rVV10 predicts that CH₃GeNO (Pnma) has a hole effective mass (harmonic mean over directions) of 2.675 m₀.
optB88-vdW gives B₂NP (P3m1) a density of states within about 0.4 eV of the Fermi energy of 0.181 states/eV per atom.
GGA-PBEsol gives GeSiO₃ (P2/c) (fixed SnSiO₃ cell) an average nearest-neighbour interatomic distance of 1.681 angstrom and a first-shell ⟨d⟩ at the Ge site of 2.134 angstrom.
GGA-PBEsol predicts that MgLu2SiSe6 (R-3) has an average volume per atom of 23 A^3/atom.